compound	symmetry	method	result
Be12SiB6	Pmm2	DFT-r2SCAN	width of the transparency window above the lowest plasmon 0.00 eV; width of the hyperbolic energy window 0.00 eV; C* value in CIELAB colour space 49; CIELAB lightness 51; red–green coordinate a* 49; b* -4
GST124	C2/m	r2SCAN+rVV10	B_0 30 GPa
La(CO3)(NO3)	P-6m2	DFT-HSE06	calculated lowest direct bandgap 4.27 eV
Mg4CdS5	I-4m2	DFT-r2SCAN	net magnetization 0.0 Bohr magnetons per atom